Computed values

We ran r2SCAN+rVV10 on substitutional W on the vanadium site (W_V) in VTi3C2P2 (space group P3m1) (1/4 substitution) and found that its near-Fermi-level density of states (DOS, window half-width ≈ 0.4 eV) is 0.372 states/eV per atom.
When a neutral H interstitial in PtNi4 (space group I4/m) (30-atom cell) is calculated with HSE12 (remark: doubtful: the cells may be in different spin or electronic states, so their differences needn't come from the stated change), the near-Fermi-level density of states (DOS, window half-width ≈ 0.4 eV) is 0.234 states/eV per atom, the spin polarisation near the Fermi level is -21.33 %, the total spin moment ms of the cell is 23.45 Bohr magnetons and the maximum local spin moment is 1.292 Bohr magnetons.
We ran r2SCAN+rVV10 on a neutral O interstitial in MgMnAu14 (space group P4/mmm) (32-atom cell, from the pure elements) (remark: doubtful: it includes the strain energy of another functional's geometry) and found that its defect formation enthalpy ΔHf is 0.9 eV.
We ran HLE17 on Y substituting for Sr in SrO2 (space group Cmcm) (1 in 12) and found that its total spin moment ms of the cell is 0.957 Bohr magnetons and its maximum local spin moment is 0.454 Bohr magnetons.
We ran rVV10 on a sheet of Ta2NiSe6 (space group C2/m) (2L) and found that its cleavage energy is 0.4 J m-2.
When a neutral vacancy on the As sublattice (V_As) (site 1 of 2) in Sc4As3Se (space group Cmmm) (32 atoms per supercell) is calculated with r2SCAN+D3(BJ)-ATM, the near-Fermi-level density of states (DOS, window half-width ≈ 0.4 eV) is 0.324 states/eV per atom.
When the (110) surface plane of Au3Ca2Sr (space group P4/mmm) (film 10.3 angstroms in thickness) is calculated with r2SCAN+SOC (remark: doubtful: it includes the strain energy of another functional's geometry), the surface energy γ is 0.7 J m-2.
We ran CAM-B3LYP on Os2WMo3Te8 (space group P1) (remark: doubtful: it includes the strain energy of another functional's geometry) and found that its enthalpy of mixing ΔH_mix from the P-1 end members Mo2OsTe4 and W2OsTe4 is -2.701 meV atom⁻¹.
When the (11-20) surface plane of PtCaAs (space group P-6m2) (film 6.3 angstroms in thickness) is calculated with HSE (remark: doubtful: it includes the strain energy of another functional's geometry), the surface energy γ is 1.0 J m-2.
When the (110) surface of Ti2Nb2CN3 (space group P4/mmm) (6.5 Å film) is calculated with HSE, the vacuum work function is 2.8 eV.
We ran HSE on the (11-20) surface of Zr2Nb2CN3 (space group R3m) (6.4 Å film) and found that its vacuum work function is 3.1 eV.
When Pt6Al8Si (space group R-3) is calculated with MACE-MPA-0 (machine-learned potential), the volume per atom is 16 Å³ per atom.